Simulation summary

Ge(111), each top Ge atom capped by one H, after adsorption of 3.2 HCl nm⁻², removal of one surface atom as GeCl4(g), 1.25 nm^2 surface supercell; rev-vdW-DF2//r2SCAN+rVV10 (remark: not checked against measurements; a rebuilt layer, which a real surface needn't reach; an upper bound); minimum removal energy over the sites sampled, any ligands coming from the surface 2.79 eV